Computed values

Crystal & Symmetry & Functional & Result \\
\hline
Heusler GaNbNi$_{2}$ & - & r2SCAN & colour CIELAB (L*) 75; colour CIELAB (a*) -1; colour CIELAB (b*) 0.00; colour CIELAB (C*) 1 \\
B$_{2}$Ir$_{3}$Np & P6/mmm, hexagonal & r2SCAN & site moments (Np) 3.64 μB; site moments (Ir) -0.03 μB \\
O$_{12}$P$_{3}$RbV$_{2}$ & C2, monoclinic & r2SCAN+U & volume 12.8 Å³/atom \\
C10H16CoO10 & P-1 & r2SCAN+U+rVV10 & electron density of states mass 12 m_e; effective density of conduction states at 300 K 1.1e+21 per cm³; distance to the next conduction band of its spin 0.11 eV; distance to the conduction bottom of the other spin 0.17 eV; hole mass 6.6 m_e; hole density of states mass 6.4 m_e \\
AgB2S4O16 & P-1 & r2SCAN & electron mass (at 18° from [01−1]) 8.3 m_e; electron mass (at 12° from [111]) 23 m_e \\
Mn2TiGe & Fm-3m & r2SCAN & magnetisation 1.00 T; spin polarisation at Fermi level -15 % \\
CaLaMg$_{10}$ & Pmmm, orthorhombic & r2SCAN & nearest neighbours (Mg–Mg) 2.98 Å; nearest neighbours (Ca–Mg) 3.48 Å; nearest neighbours (La–Mg) 3.52 Å \\
olivine-type Ca$_{2}$S$_{4}$Si & - & r2SCAN+SOC & valence spin splitting 0.00 meV; valence spin splitting coefficient α 0.00 eV Å; conduction spin splitting 0.00 meV; conduction spin splitting coefficient α 0.00 eV Å \\
IrLi & P$\bar{6}$m2, hexagonal & r2SCAN & bulk modulus 157 GPa \\
Pd$_{4}$PtTi & C2/m, monoclinic & r2SCAN & states at Fermi level with spin-orbit coupling 0.62 per eV per atom \\
C$_{17}$H$_{16}$O$_{2}$S & P$\bar{1}$, triclinic & r2SCAN+rVV10 & mean electron mass 6.80 m_e \\
CaCuN & Cmcm, orthorhombic & HSE06 & theoretical band gap 1.36 eV \\
CrNb$_{2}$Te$_{6}$ & C2/m, monoclinic & r2SCAN+rVV10 & energy of formation -0.46 eV/atom \\
Ca2BiNbO6 & Cmc21 & r2SCAN & energy above hull 40 meV/atom; cohesive energy 5.71 eV/atom; density 5.15 g/cm³; formation energy with spin-orbit coupling -2.670 eV/atom \\
Co$_{2}$Ge$_{2}$Lu & I4/mmm, tetragonal & r2SCAN & elastic constant (C11) 205 GPa; elastic constant (C12) 64.7 GPa; elastic constant (C13) 75.7 GPa; elastic constant (C33) 227 GPa; elastic constant (C44) 85.8 GPa; elastic constant (C66) 94.6 GPa \\
Ba2Ca2As2O & I4/mmm & r2SCAN+rVV10 & elastic constant (C11) 109 GPa; elastic constant (C12) 33.7 GPa; elastic constant (C13) 22.4 GPa; elastic constant (C33) 91.8 GPa; elastic constant (C44) 24.1 GPa; elastic constant (C66) 54.8 GPa \\
Li2NpSe3 & Cmmm & r2SCAN & field gradient Vzz (Li) 0.047 ×10²¹ V/m²; field gradient's asymmetry (Li) 0.22; quadrupole coupling size (Li) 0.045 MHz; highest NQR line (Li) 0.023 MHz \\
Ag$_{6}$LaSr$_{2}$ & P6/mmm, hexagonal & r2SCAN & resistivity times mean free path along worst axis 24.8 ×10⁻¹⁶ Ω m² \\
Na2H2P2O7 & Fddd & r2SCAN & electron mass (along b) 0.52 m_e; electron mass (along a) 0.54 m_e; electron mass (along c) 0.57 m_e \\
C$_{2}$H$_{3}$InO$_{5}$ & I$\bar{4}$2d, tetragonal & HSE06 & theoretical least direct gap 6.36 eV; theoretical band gap with spin-orbit coupling 6.31 eV \\
FeV2Te4 & C2/m & r2SCAN & volume 24.2 Å³/atom \\
La4Cu6MnS10 & P-1 & r2SCAN & electrons per atom (filled shells, La 5d) 1.8; electrons per atom (filled shells, La 4f) 0.2; band centre from the valence band top (filled shells, La 4f) -1.93 eV; electrons per atom (filled shells, Cu 3d) 9.7; band centre from the valence band top (filled shells, Cu 3d) -2.04 eV; electrons per atom (filled shells, Mn 3d) 5.3 \\
Ba$_{2}$NPtSb & P4/mmm, tetragonal & r2SCAN+rVV10 & interband ε2 (0.5 eV) 3.5; interband ε2 (0.75 eV) 3.3; interband ε2 (1 eV) 3.5; interband ε2 (1.25 eV) 4.0; interband ε2 (1.5 eV) 5.5; interband ε2 (2 eV) 4.5 \\
Zr4SiC2Sb & P-6m2 & r2SCAN & mean Bader basin volume (Zr) 13.6 Å³; mean Bader basin volume (Si) 24.2 Å³; mean Bader basin volume (C) 15.0 Å³; mean Bader basin volume (Sb) 28.0 Å³ \\
Ag6SeSCl2 & P1 & r2SCAN shifted to the HSE06 gap & refractive index at 589 nm (at 22° from a) 2.67; refractive index at 589 nm (at 21° from b) 2.86; refractive index at 589 nm (at 38° from c) 2.88 \\
C$_{18}$H$_{13}$BrN$_{2}$O & P$\bar{1}$, triclinic & r2SCAN+rVV10 shifted to the HSE06 gap & onset of direct absorption at 1 per μm 3.74 eV; theoretical onset above band gap 0.12 eV; onset of direct absorption at 10 per μm 3.74 eV; direct absorption at 589 nm 0.00 per μm; efficiency of an ideal solar cell 0.5 μm thick by direct absorption 0.4 % \\
GaNb$_{2}$Ni$_{3}$ & Fmmm, orthorhombic & r2SCAN & reflectance (450 nm) 62 %; reflectance (550 nm) 61 %; reflectance (633 nm) 60 %; reflectance (650 nm) 60 % \\
CsDyO$_{8}$Se$_{2}$ & P$\bar{3}$, trigonal & r2SCAN & electron density of states mass 0.61 m_e; effective density of conduction states at 300 K 1.2e+19 per cm³; distance to the next conduction band 1.13 eV; hole mass 9.6 m_e; hole density of states mass 16 m_e; effective density of valence states at 300 K 1.6e+21 per cm³ \\
Nb$_{2}$SiTe$_{4}$ & P2$_{1}$/c, monoclinic & r2SCAN+rVV10 & elastic constant (C44) 12.4 GPa; elastic constant (C55) 9.8 GPa; elastic constant (C66) 69.4 GPa; elastic constant (C15) -2.9 GPa; elastic constant (C25) 3.1 GPa; elastic constant (C35) -0.2 GPa \\
Ba$_{3}$Pd$_{4}$Si$_{4}$ & Immm, orthorhombic & r2SCAN & bulk modulus 75 GPa \\
Ba2Mg & I4/mmm & r2SCAN & nearest neighbours (Ba–Mg) 3.77 Å \\
BiF$_{3}$N & C2/c, monoclinic & r2SCAN & density 5.45 g/cm³ \\